compound  symmetry  case  functional  result
YAlO$_{3}$  -  (010) thin film, approximately 11 Å thick, indexed in the ordered unit cell, with S on the outermost O sites  PBEsol  mean nearest-neighbour distance 1.989 Å; thickness t measured between outermost atomic centres 11.53 Å; minimum distance d$_{min}$ from a substitution site to any atom in the rest of the slab 2.227 Å
MgI$_{2}$  P3m1  two-dimensional (2D) nanosheet, thickness of 4 layers  HSE06+D3  mean nearest-neighbour distance 2.916 Å; thickness t measured between outermost atomic centres 24.66 Å; average spacing between neighboring layers 7.111 Å
(110)-oriented BaCuAs surface  I4$_{1}$md  d$_{slab}$ = 4.7 Å  HSE06  mean nearest-neighbour distance 2.617 Å; slab thickness between the outermost nuclei 3.626 Å; closest atom–atom distance 2.312 Å
Nb3AsP2  Fdd2  (010) surface, 3.6 Å film  r2SCAN  mean nearest-neighbour distance 2.463 Å; slab thickness between the outermost nuclei 2.819 Å; closest atom–atom distance 2.428 Å
(110)-oriented HgGeSe surface  Pmn2$_{1}$  d$_{slab}$ = 16.6 Å  PBEsol  mean nearest-neighbour distance 2.673 Å; slab thickness between the outermost nuclei 14.60 Å; closest atom–atom distance 2.458 Å
(10$\bar{1}$0)-oriented SrPd$_{2}$In surface  P6$_{3}$/mmc  d$_{slab}$ = 11.9 Å  r2SCAN  mean nearest-neighbour distance 2.787 Å; slab thickness between the outermost nuclei 10.04 Å; closest atom–atom distance 2.679 Å
Cr4GeC2As  P-6m2  (11-20) surface, 7.3 Å film  PBEsol  mean nearest-neighbour distance 2.054 Å; slab thickness between the outermost nuclei 6.492 Å; closest atom–atom distance 1.876 Å
Pt4CuAl3  Fmmm  (100) surface, 4.0 Å film  r2SCAN  mean nearest-neighbour distance 2.527 Å; slab thickness between the outermost nuclei 2.277 Å; closest atom–atom distance 2.497 Å
(010)-oriented SrS$_{2}$ surface  C2/c  d$_{slab}$ = 11.2 Å  HSE06  mean nearest-neighbour distance 2.392 Å; slab thickness between the outermost nuclei 10.07 Å; closest atom–atom distance 2.108 Å
ThCuPO  P4/nmm  (101) surface, 10.5 Å film  r2SCAN  mean nearest-neighbour distance 2.326 Å; slab thickness between the outermost nuclei 9.721 Å; closest atom–atom distance 2.279 Å
Y2MnGa3  P63/mmc  (10-10) surface, 9.5 Å film  r2SCAN  mean nearest-neighbour distance 2.808 Å; slab thickness between the outermost nuclei 8.243 Å; closest atom–atom distance 2.643 Å
(010)-oriented Ba$_{2}$PtPd surface  P2$_{1}$/m  d$_{slab}$ = 6.9 Å  r2SCAN  mean nearest-neighbour distance 2.960 Å; slab thickness between the outermost nuclei 4.839 Å; closest atom–atom distance 2.752 Å